DFT results

Task: estimate the PBEsol result for Ge3Sn in P-3m1, no. 164 ((0001)-plane biaxial strain: +0.8%).
Answer: lowest optical phonon at the zone centre (negative if imaginary) 36.30 cm⁻¹

Q: What does Tersoff (force field) give for wurtzite GaN ((0001)-plane biaxial strain: -0.75%)?
A: The lowest optical phonon at the zone centre (negative if imaginary) is 154.4 cm⁻¹.

Task: estimate the PET-OMat-S (machine-learned potential) result for In3GaP4 in P-43m (-3.6% uniaxial strain along [110], other dimensions held).
Answer: lowest optical phonon at the zone centre (negative if imaginary) 60.36 cm⁻¹

Q: What does PBE give for SnZrBa2O6 in P4/mmm, no. 123?
A: The lowest optical phonon at the zone centre (negative if imaginary) is 83.54 cm⁻¹.

Q: What does PET-OMAD-S (machine-learned potential) give for GaIn3PSb3 in Pmm2, no. 25?
A: The lowest optical phonon at the zone centre (negative if imaginary) is 35.98 cm⁻¹.

Task: estimate the GFN1-xTB (tight binding) result for Ga3SbN4 in Amm2, no. 38 (remark: doubtful: it relaxed to a cell whose proportions differ from the given one's by over 8%).
Answer: lowest optical phonon at the zone centre (negative if imaginary) 70.77 cm⁻¹

Q: What does PET-OMAD-S (machine-learned potential) give for cubic Cs3Sb in Fm-3m, no. 225 ((110)-plane biaxial strain: +1.6%)?
A: The lowest optical phonon at the zone centre (negative if imaginary) is 24.67 cm⁻¹.

Q: What does PBE+U give for TiHfO4 in P-4m2, no. 115 (cell parameters taken from HfZrO4)?
A: The lowest optical phonon at the zone centre (negative if imaginary) is -154.1 cm⁻¹.

Q: What does r2SCAN give for Sn3N4 in I-43d, no. 220?
A: The lowest optical phonon at the zone centre (negative if imaginary) is 82.18 cm⁻¹.

Q: What does PET-OMat-S (machine-learned potential) give for CdAs2 in Pna2_1, no. 33?
A: The lowest optical phonon at the zone centre (negative if imaginary) is 36.49 cm⁻¹.

Task: estimate the PBE result for Al2O3 in R3m, no. 160 (+0.8% uniaxial deformation along [0001]).
Answer: lowest optical phonon at the zone centre (negative if imaginary) 217.7 cm⁻¹, mean electronic relative permittivity 3.284, long-wavelength refractive index (mean over directions) 1.812 and birefringence (extraordinary less ordinary index) -0.030
Measurements on unstrained Al2O3 (phase not stated) find an electronic permittivity of 3.1. Measurements on unstrained Al2O3 (rhombohedral, R-3c) find a refractive index of 1.75 (293 K). Measurements on unstrained Al2O3 (sapphire, R-3c) find a size of the birefringence of 0.008 (single crystal, at 1053 nm).

Task: estimate the MACE-MPA-0 (machine-learned potential) result for Sn2GeSiO8 in Pmmm.
Answer: lowest optical phonon at the zone centre (negative if imaginary) 30.58 cm⁻¹